1. tetragonal K2CsBr3 (space group I4/mmm): r2SCAN energy relative to the P-3m1 structure 21.74 meV/atom